Relaxed structures from a DFT study of an ordered monolayer of the alkyne C8H6 (R-C≡CH → RCC* + ½ H2, R = phenyl) on bare RuAl(110)

They can include metastable forms, forms that only their symmetry keeps from distorting, and reference structures, such as a clean host or a free molecule. Many lattices were held, and may come from another functional. Learned potentials proposed many of the starting structures, and made any amorphous part.

A slab (16 Al, 16 C, 10 H and 16 Ru atoms), relaxed in rev-vdW-DF2 with the first 16 atoms held:
58
Lattice="5.9535 0 0 0 8.4196 0 0 0 30" pbc="T T F"
Al 1.488 0 1
Al 4.465 0 1
Ru 0 2.105 1
Ru 2.977 2.105 1
Al 1.488 4.21 1
Al 4.465 4.21 1
Ru 0 6.315 1
Ru 2.977 6.315 1
Ru 0 0 3.105
Ru 2.977 0 3.105
Al 1.488 2.105 3.105
Al 4.465 2.105 3.105
Ru 0 4.21 3.105
Ru 2.977 4.21 3.105
Al 1.488 6.315 3.105
Al 4.465 6.315 3.105
Al 4.459 0.004 5.147
Al 1.482 4.206 5.147
Al 1.496 0.002 5.227
Ru 0.003 2.101 5.224
Ru 2.98 2.109 5.225
Al 4.473 4.208 5.227
Ru 2.975 6.304 5.249
Ru 5.953 6.325 5.249
Al 1.475 2.129 7.311
Al 4.454 2.083 7.311
Ru 5.89 0.042 7.398
Ru 2.913 4.169 7.398
Ru 5.926 4.217 7.398
Al 1.494 6.268 7.354
Al 4.47 6.363 7.351
Ru 2.95 8.414 7.399
C 4.57 4.606 8.728
C 1.593 8.023 8.728
C 3.416 4.427 9.383
C 0.439 8.212 9.382
H 4.032 0.838 10.169
H 1.058 3.382 10.172
C 2.896 4.381 10.719
C 5.872 8.263 10.717
C 4.625 0.443 10.999
C 1.651 3.779 11.002
H 4.613 5.402 11.568
H 1.638 7.25 11.569
C 3.655 4.921 11.785
C 0.679 7.728 11.785
C 4.166 0.534 12.311
C 1.192 3.688 12.314
H 3.207 1.02 12.514
H 0.235 3.199 12.519
C 3.176 4.848 13.089
C 0.2 7.802 13.089
C 4.926 0.001 13.358
C 1.951 4.225 13.36
H 3.765 5.279 13.902
H 0.79 7.375 13.903
H 4.56 0.065 14.386
H 1.587 4.16 14.388

A slab (16 Al, 16 C, 10 H and 16 Ru atoms), relaxed in rev-vdW-DF2 with the first 16 atoms held:
58
Lattice="11.907 0 0 0 4.2098 0 0 0 30" pbc="T T F"
Al 1.488 0 1
Al 4.465 0 1
Al 7.442 0 1
Al 10.419 0 1
Ru 0 2.105 1
Ru 2.977 2.105 1
Ru 5.954 2.105 1
Ru 8.93 2.105 1
Ru 0 0 3.105
Ru 2.977 0 3.105
Ru 5.954 0 3.105
Ru 8.93 0 3.105
Al 1.488 2.105 3.105
Al 4.465 2.105 3.105
Al 7.442 2.105 3.105
Al 10.419 2.105 3.105
Al 4.465 0.009 5.165
Al 7.445 0.006 5.219
Ru 2.984 2.108 5.214
Ru 5.95 2.118 5.248
Ru 8.937 2.102 5.214
Ru 11.902 2.089 5.248
Al 1.49 4.203 5.218
Al 10.418 4.199 5.164
Al 1.517 2.139 7.257
Al 7.474 2.09 7.258
Ru 2.937 0.018 7.433
Ru 5.887 0.003 7.443
Ru 11.835 0.009 7.441
Al 4.435 2.108 7.355
Al 10.387 2.115 7.356
Ru 8.894 4.204 7.438
C 1.563 0.308 8.747
C 7.515 3.986 8.759
C 0.38 0.476 9.374
C 6.33 3.877 9.398
H 9.743 0.345 10.257
H 3.779 4.04 10.253
C 11.797 0.869 10.666
C 5.839 3.583 10.714
C 10.433 0.757 11.002
C 4.47 3.703 11.033
H 1.848 1.49 11.358
H 7.8 3.049 11.463
C 0.791 1.397 11.622
C 6.74 3.146 11.714
C 9.982 1.162 12.255
C 4.018 3.396 12.313
H 8.922 1.059 12.506
H 2.956 3.506 12.55
C 0.327 1.812 12.866
C 6.276 2.826 12.985
C 10.877 1.698 13.187
C 4.915 2.95 13.289
H 1.025 2.234 13.594
H 6.975 2.473 13.747
H 10.518 2.03 14.164
H 4.554 2.696 14.289

A slab (16 Al and 16 Ru atoms), relaxed in rev-vdW-DF2 with the first 16 atoms held:
32
Lattice="11.907 0 0 0 4.2098 0 0 0 30" pbc="T T F"
Al 1.488 0 1
Al 4.465 0 1
Al 7.442 0 1
Al 10.419 0 1
Ru 0 2.105 1
Ru 2.977 2.105 1
Ru 5.953 2.105 1
Ru 8.93 2.105 1
Ru 0 0 3.105
Ru 2.977 0 3.105
Ru 5.954 0 3.105
Ru 8.93 0 3.105
Al 1.488 2.105 3.105
Al 4.465 2.105 3.105
Al 7.442 2.105 3.105
Al 10.419 2.105 3.105
Al 1.488 0 5.199
Al 4.465 0 5.199
Ru -0.001 2.105 5.21
Ru 2.976 2.104 5.21
Ru 5.953 2.105 5.21
Ru 8.93 2.104 5.21
Al 7.442 4.209 5.199
Al 10.418 4.209 5.199
Ru 0 0.001 7.303
Ru 2.976 0.001 7.303
Ru 5.953 0.001 7.303
Ru 8.93 0.001 7.303
Al 1.488 2.106 7.348
Al 4.465 2.106 7.348
Al 7.441 2.106 7.348
Al 10.418 2.106 7.348

A slab (16 Al, 16 C, 10 H and 16 Ru atoms), relaxed in rev-vdW-DF2 with the first 16 atoms held:
58
Lattice="11.907 0 0 0 4.2098 0 0 0 30" pbc="T T F"
Al 1.488 0 1
Al 4.465 0 1
Al 7.442 0 1
Al 10.419 0 1
Ru 0 2.105 1
Ru 2.977 2.105 1
Ru 5.954 2.105 1
Ru 8.93 2.105 1
Ru 0 0 3.105
Ru 2.977 0 3.105
Ru 5.954 0 3.105
Ru 8.93 0 3.105
Al 1.488 2.105 3.105
Al 4.465 2.105 3.105
Al 7.442 2.105 3.105
Al 10.419 2.105 3.105
Al 4.466 0.006 5.167
Al 7.445 0.005 5.22
Ru 2.986 2.107 5.214
Ru 5.95 2.116 5.247
Ru 8.937 2.102 5.215
Ru 11.902 2.086 5.247
Al 1.49 4.202 5.218
Al 10.418 4.197 5.164
Al 1.514 2.148 7.255
Al 7.475 2.1 7.261
Ru 2.935 0.022 7.429
Ru 5.892 0.009 7.446
Ru 8.896 0 7.441
Ru 11.834 0.015 7.44
Al 4.436 2.114 7.357
Al 10.387 2.121 7.357
C 1.57 0.343 8.744
C 7.516 4.032 8.767
C 0.386 0.561 9.354
C 6.332 3.974 9.414
H 3.79 0.047 10.271
H 9.764 0.406 10.269
C 11.801 1.03 10.62
C 5.837 3.76 10.744
C 10.443 0.897 10.974
C 4.475 3.939 11.063
H 1.835 1.768 11.246
C 0.782 1.657 11.525
H 7.785 3.202 11.508
C 6.73 3.345 11.76
C 9.987 1.378 12.198
C 4.023 3.713 12.359
H 8.933 1.258 12.466
H 2.967 3.872 12.597
C 0.313 2.148 12.739
C 6.265 3.102 13.047
C 10.869 2.012 13.079
H 1 2.649 13.426
C 4.911 3.287 13.353
H 6.958 2.762 13.821
H 10.504 2.407 14.031
H 4.549 3.097 14.366

A slab (16 Al and 16 Ru atoms), relaxed in rev-vdW-DF2 with the first 16 atoms held:
32
Lattice="5.9535 0 0 0 8.4196 0 0 0 30" pbc="T T F"
Al 1.488 0 1
Al 4.465 0 1
Ru 0 2.105 1
Ru 2.977 2.105 1
Al 1.488 4.21 1
Al 4.465 4.21 1
Ru 0 6.315 1
Ru 2.977 6.315 1
Ru 0 0 3.105
Ru 2.977 0 3.105
Al 1.488 2.105 3.105
Al 4.465 2.105 3.105
Ru 0 4.21 3.105
Ru 2.977 4.21 3.105
Al 1.488 6.315 3.105
Al 4.465 6.315 3.105
Al 1.49 0 5.203
Al 4.464 0 5.206
Ru 0 2.104 5.207
Ru 2.977 2.105 5.207
Al 1.487 4.209 5.206
Al 4.467 4.209 5.204
Ru 0 6.315 5.207
Ru 2.977 6.313 5.207
Ru 0.005 0.002 7.313
Ru 2.974 0.002 7.315
Al 1.489 2.112 7.338
Al 4.466 2.102 7.337
Ru 2.981 4.212 7.313
Ru 5.95 4.211 7.315
Al 1.489 6.312 7.338
Al 4.466 6.321 7.338

A slab (20 Al, 16 C, 10 H and 20 Ru atoms), relaxed in rev-vdW-DF2 with the first 20 atoms held:
66
Lattice="-8.9303 8.4196 0 -2.9768 -4.2098 0 0 0 30" pbc="T T F"
Ru -2.977 -2.105 1
Al -4.465 0 1
Al -1.488 0 1
Ru -8.93 2.105 1
Ru -5.954 2.105 1
Ru -2.977 2.105 1
Al -10.419 4.21 1
Al -7.442 4.21 1
Al -4.465 4.21 1
Ru -8.93 6.315 1
Al -4.465 -2.105 3.105
Al -1.488 -2.105 3.105
Ru -5.954 0 3.105
Ru -2.977 0 3.105
Ru 0 0 3.105
Al -7.442 2.105 3.105
Al -4.465 2.105 3.105
Ru -8.93 4.21 3.105
Ru -5.954 4.21 3.105
Al -7.442 6.315 3.105
Ru -2.979 -2.127 5.211
Al -4.431 -0.003 5.19
Al -1.507 -0.001 5.152
Ru -8.934 2.112 5.239
Ru -5.956 2.082 5.237
Ru -2.966 2.129 5.221
Al -10.425 4.201 5.232
Al -7.441 4.208 5.158
Al -4.482 4.202 5.231
Ru -8.938 6.308 5.238
Al -1.531 -2.087 7.314
Ru -2.884 0.056 7.289
Al -4.446 2.085 7.31
Al -7.439 2.184 7.334
Al -4.417 -2.026 7.369
Ru -5.913 0.008 7.404
Ru -0.037 -0.008 7.417
Ru -8.878 4.248 7.437
Ru -5.915 4.247 7.424
Al -7.451 6.317 7.351
C -10.557 4.092 8.74
C -7.54 0.333 8.76
C -6.345 0.523 9.344
C -9.421 4.345 9.413
H -3.722 0.49 9.976
H -6.949 4.994 10.318
C -5.738 1.039 10.537
C -4.34 0.996 10.728
C -9.05 4.722 10.745
C -7.727 5.077 11.084
H -7.614 1.745 11.345
C -6.535 1.686 11.509
H -11.08 4.518 11.473
C -10.058 4.803 11.737
C -3.757 1.601 11.837
H -2.672 1.577 11.96
C -7.432 5.526 12.369
C -5.948 2.283 12.618
H -6.409 5.81 12.626
C -4.558 2.249 12.784
C -9.75 5.247 13.018
H -6.573 2.806 13.344
C -8.438 5.616 13.337
H -4.098 2.739 13.645
H -10.537 5.313 13.773
H -8.2 5.976 14.34

A slab (20 Al, 16 C, 10 H and 20 Ru atoms), relaxed in rev-vdW-DF2 with the first 20 atoms held:
66
Lattice="-8.9303 8.4196 0 -2.9768 -4.2098 0 0 0 30" pbc="T T F"
Ru -2.977 -2.105 1
Al -4.465 0 1
Al -1.488 0 1
Ru -8.93 2.105 1
Ru -5.954 2.105 1
Ru -2.977 2.105 1
Al -10.419 4.21 1
Al -7.442 4.21 1
Al -4.465 4.21 1
Ru -8.93 6.315 1
Al -4.465 -2.105 3.105
Al -1.488 -2.105 3.105
Ru -5.954 0 3.105
Ru -2.977 0 3.105
Ru 0 0 3.105
Al -7.442 2.105 3.105
Al -4.465 2.105 3.105
Ru -8.93 4.21 3.105
Ru -5.954 4.21 3.105
Al -7.442 6.315 3.105
Ru -2.979 -2.128 5.21
Al -4.428 -0.002 5.189
Al -1.506 -0.001 5.153
Ru -8.934 2.112 5.24
Ru -5.957 2.081 5.235
Ru -2.964 2.131 5.22
Al -10.425 4.2 5.233
Al -7.441 4.209 5.161
Al -4.484 4.201 5.231
Ru -8.937 6.307 5.237
Al -1.533 -2.091 7.311
Ru -2.881 0.054 7.288
Al -4.444 2.082 7.307
Al -7.436 2.181 7.337
Al -7.455 6.304 7.346
Al -4.415 -2.028 7.366
Ru -5.913 0.007 7.396
Ru -0.037 -0.014 7.42
Ru -8.883 4.238 7.439
Ru -5.909 4.244 7.428
C -10.556 4.08 8.741
C -7.532 0.324 8.766
C -6.331 0.486 9.347
C -9.413 4.284 9.418
H -3.7 0.395 9.931
H -6.922 4.854 10.32
C -5.699 0.957 10.546
C -4.298 0.886 10.709
C -9.021 4.594 10.762
C -7.69 4.915 11.099
H -7.55 1.658 11.413
H -11.044 4.388 11.504
C -6.47 1.577 11.555
C -3.688 1.44 11.83
C -10.015 4.644 11.769
H -2.601 1.398 11.931
C -7.373 5.302 12.398
C -5.854 2.121 12.676
H -6.342 5.559 12.655
C -4.463 2.062 12.815
C -9.685 5.021 13.065
H -6.46 2.621 13.436
C -8.364 5.36 13.383
H -3.981 2.511 13.687
H -10.462 5.064 13.831
H -8.109 5.668 14.4

A slab (20 Al, 16 C, 10 H and 20 Ru atoms), relaxed in rev-vdW-DF2 with the first 20 atoms held:
66
Lattice="2.9768 8.4196 0 -5.9535 4.2098 0 0 0 30" pbc="T T F"
Ru -2.977 2.105 1
Ru 0 2.105 1
Al -4.465 4.21 1
Al -1.488 4.21 1
Al 1.488 4.21 1
Ru -2.977 6.315 1
Ru 0 6.315 1
Al -1.488 8.42 1
Al 1.488 8.42 1
Ru -2.977 10.524 1
Ru 0 0 3.105
Al -1.488 2.105 3.105
Ru -2.977 4.21 3.105
Ru 0 4.21 3.105
Al -4.465 6.315 3.105
Al -1.488 6.315 3.105
Al 1.488 6.315 3.105
Ru -2.977 8.42 3.105
Ru 0 8.42 3.105
Al -1.488 10.524 3.105
Ru -2.977 2.126 5.209
Al -4.456 4.213 5.224
Al -1.494 4.211 5.158
Ru -2.97 6.316 5.226
Ru -0.007 6.291 5.225
Al -4.46 8.431 5.223
Al -1.469 8.418 5.164
Al 1.458 8.429 5.184
Ru -2.973 10.538 5.227
Ru 0.003 2.113 5.256
Al -4.414 6.268 7.293
Al 1.464 6.315 7.306
Ru -0.067 8.383 7.298
Al -1.47 10.468 7.315
Al -1.537 2.039 7.351
Ru -0.082 4.157 7.419
Al -1.487 6.277 7.38
Ru -2.977 8.408 7.401
Ru 2.939 8.406 7.391
Ru -3.001 4.17 7.465
C -4.339 8.071 8.71
C -4.415 4.044 8.781
C 0.453 3.611 9.337
C -2.637 12.276 9.362
H 0.697 8.241 9.984
H -2.045 3.694 10.392
C -3.285 11.742 10.526
C 0.029 3.136 10.626
C 1.272 7.638 10.699
C -1.31 3.228 11.057
H -3.931 6.678 11.139
H -1.466 10.864 11.3
C -2.543 10.971 11.449
C -4.968 6.748 11.48
C 0.636 6.974 11.745
H -0.45 7.049 11.852
C -1.675 2.737 12.308
C -3.187 10.303 12.486
H -2.71 2.825 12.646
C 1.378 6.191 12.635
C 0.605 2.029 12.716
C -0.726 2.127 13.135
H -2.606 9.682 13.173
H 0.873 5.644 13.434
H -4.606 5.756 13.356
H -1.026 1.723 14.105
